Computed values

MACE-MPA-0 (machine-learned potential) run on PbCo2La2Ge3Si2 (Cm, monoclinic) finished: transverse speed of sound in a polycrystal = 2.367 km/s, elastic Debye temperature = 292.3 K